First-principles data

titanium copper antimonide (TiCu$_{2}$Sb) [P4/mmm] was studied in HISS, where its elastic modulus C$_{13}$ equals 75.72 GPa, its elastic modulus C$_{33}$ equals 183.1 GPa, its elastic modulus C$_{44}$ equals 66.65 GPa, its Poisson's ratio ν$_{H}$ in the Hill approximation equals 0.283, its longitudinal wave velocity of the polycrystalline aggregate equals 5.131 km s⁻¹ and its transverse sound velocity v$_{t}$ of the polycrystalline aggregate equals 2.822 km s⁻¹.

Within DFT (PBEsol), La2PbSnO6 [R-3] is found to have an elastic modulus C$_{13}$ of 42.90 GPa, an elastic modulus C$_{33}$ of 116.5 GPa, an elastic modulus C$_{44}$ of 33.86 GPa, a Poisson's ratio ν$_{H}$ in the Hill approximation of 0.307, a longitudinal wave velocity of the polycrystalline aggregate of 4.497 km s⁻¹ and a transverse sound velocity v$_{t}$ of the polycrystalline aggregate of 2.371 km s⁻¹.

lanthanum silver cadmium phosphide (LaAgCdP$_{2}$) [P3m1] was studied in DFT (PBEsol), where its elastic modulus C$_{13}$ equals 51.92 GPa, its elastic modulus C$_{33}$ equals 130.1 GPa, its elastic modulus C$_{44}$ equals 28.03 GPa, its Poisson's ratio ν$_{H}$ in the Hill approximation equals 0.297, its longitudinal wave velocity of the polycrystalline aggregate equals 4.553 km s⁻¹ and its transverse sound velocity v$_{t}$ of the polycrystalline aggregate equals 2.446 km s⁻¹.

sodium lanthanum telluride (NaLaTe$_{2}$) [R$\bar{3}$m] was studied in DFT (PBEsol), where its elastic modulus C$_{13}$ equals 19.01 GPa, its elastic modulus C$_{33}$ equals 36.15 GPa, its elastic modulus C$_{44}$ equals 16.03 GPa, its Poisson's ratio ν$_{H}$ in the Hill approximation equals 0.265, its longitudinal wave velocity of the polycrystalline aggregate equals 3.125 km s⁻¹ and its transverse sound velocity v$_{t}$ of the polycrystalline aggregate equals 1.767 km s⁻¹.

indium gallium phosphide (InGa$_{6}$P$_{7}$) [R3m] was studied in DFT (PBEsol), where its elastic modulus C$_{13}$ equals 40.06 GPa, its elastic modulus C$_{33}$ equals 168.2 GPa, its elastic modulus C$_{44}$ equals 42.75 GPa, its Poisson's ratio ν$_{H}$ in the Hill approximation equals 0.251, its empirical-model Hv equals 7.332 GPa and its longitudinal wave velocity of the polycrystalline aggregate equals 5.846 km s⁻¹.

NaCdP [P63/mmc] was studied in PBEsol+D3(BJ) (remark: doubtful: it relaxed to a cell whose proportions differ from the given one's by over 8%), where its elastic modulus C$_{13}$ equals 26.34 GPa, its elastic modulus C$_{33}$ equals 25.28 GPa, its elastic modulus C$_{44}$ equals 24.89 GPa, its Poisson's ratio ν$_{H}$ in the Hill approximation equals 0.250, its longitudinal wave velocity of the polycrystalline aggregate equals 4.064 km s⁻¹ and its transverse sound velocity v$_{t}$ of the polycrystalline aggregate equals 2.345 km s⁻¹.

NbPt intermetallic [P4/mmm] was studied in DFT (r2SCAN), where its elastic modulus C$_{13}$ equals 177.5 GPa, its elastic modulus C$_{33}$ equals 429.8 GPa, its elastic modulus C$_{44}$ equals 158.7 GPa, its Poisson's ratio ν$_{H}$ in the Hill approximation equals 0.290, its longitudinal wave velocity of the polycrystalline aggregate equals 5.280 km s⁻¹ and its transverse sound velocity v$_{t}$ of the polycrystalline aggregate equals 2.873 km s⁻¹.

YHgO6I [P312] was studied in DFT (PBEsol), where its elastic modulus C$_{13}$ equals 86.64 GPa, its elastic modulus C$_{33}$ equals 150.4 GPa, its elastic modulus C$_{44}$ equals 53.45 GPa, its Poisson's ratio ν$_{H}$ in the Hill approximation equals 0.345, its longitudinal wave velocity of the polycrystalline aggregate equals 5.221 km s⁻¹ and its transverse sound velocity v$_{t}$ of the polycrystalline aggregate equals 2.537 km s⁻¹.